DFT results

- CaSrHf₂O₆ (space group No. 25): DFT-PBE GH 56.38 GPa, Young's modulus (Voigt–Reuss–Hill average) 148.5 GPa, ν (Hill average) 0.317, polycrystalline longitudinal sound velocity 5.583 km/s, polycrystalline transverse sound velocity 2.891 km/s
- HfZr₃Si₃Ge (space group No. 6): MACE-MPA-0 (machine-learned potential) GH 97.84 GPa, Young's modulus (Voigt–Reuss–Hill average) 239.5 GPa, ν (Hill average) 0.224, polycrystalline longitudinal sound velocity 6.215 km/s, polycrystalline transverse sound velocity 3.707 km/s, elastic Debye temperature θD 468.3 K
- cubic GeSe: PET-OMat-S (machine-learned potential) GH 31.67 GPa, Young's modulus (Voigt–Reuss–Hill average) 78.01 GPa, single-crystal elastic constant C11 136.6 GPa, single-crystal elastic constant C12 4.38 GPa, single-crystal elastic constant C44 18.39 GPa, ν (Hill average) 0.232
- AlIn₃PSb₃ (space group No. 160): PET-OMat-S+D3(BJ) (machine-learned potential) GH 23.24 GPa, Young's modulus (Voigt–Reuss–Hill average) 60.27 GPa, single-crystal elastic constant C11 86.13 GPa, single-crystal elastic constant C12 33.10 GPa, single-crystal elastic constant C13 28.37 GPa, single-crystal elastic constant C33 92.41 GPa
- ScMn₂AlAs (space group No. 107): SevenNet-0 (machine-learned potential) GH 21.44 GPa, Young's modulus (Voigt–Reuss–Hill average) 59.26 GPa, single-crystal elastic constant C11 100.2 GPa, single-crystal elastic constant C12 88.66 GPa, single-crystal elastic constant C13 61.35 GPa, single-crystal elastic constant C33 128.3 GPa
- Cs₂PtI₆ (space group No. 225): MACE-MPA-0 (machine-learned potential) GH 3.67 GPa, Young's modulus (Voigt–Reuss–Hill average) 9.66 GPa, single-crystal elastic constant C11 12.34 GPa, single-crystal elastic constant C12 7.01 GPa, single-crystal elastic constant C44 4.55 GPa
- Hg₂ZnTe₃ (space group No. 5): DFT-PBE GH 10.70 GPa, Young's modulus (Voigt–Reuss–Hill average) 26.36 GPa, ν (Hill average) 0.232, polycrystalline longitudinal sound velocity 2.038 km/s, polycrystalline transverse sound velocity 1.204 km/s
- ZrSSe (space group No. 12): PBE+D3(BJ) GH 26.76 GPa, Young's modulus (Voigt–Reuss–Hill average) 64.56 GPa
- zinc blende InBi: DFT-PBE GH 13.33 GPa, Young's modulus (Voigt–Reuss–Hill average) 34.89 GPa, E − E(P4/nmm) 11.45 meV per atom, ν (Hill average) 0.308, polycrystalline longitudinal sound velocity 2.685 km/s, polycrystalline transverse sound velocity 1.413 km/s
- Cd3ZnSe4 (space group P-43m): CHGNet 0.3.0 (machine-learned potential) GH 5.08 GPa, Young's modulus (Voigt–Reuss–Hill average) 14.72 GPa, single-crystal elastic constant C11 54.14 GPa, single-crystal elastic constant C12 44.10 GPa, single-crystal elastic constant C44 5.13 GPa, ν (Hill average) 0.448
- MgZr₂N₃Br (space group No. 123): PET-OMAD-S (machine-learned potential) GH 74.77 GPa, Young's modulus (Voigt–Reuss–Hill average) 190.4 GPa, single-crystal elastic constant C11 329.8 GPa, single-crystal elastic constant C12 99.51 GPa, single-crystal elastic constant C13 50.45 GPa, single-crystal elastic constant C33 232.4 GPa
- MgCd₂ZnO₄ (space group No. 8): MACE-MPA-0+D3(BJ) (machine-learned potential) GH 25.94 GPa, Young's modulus (Voigt–Reuss–Hill average) 71.80 GPa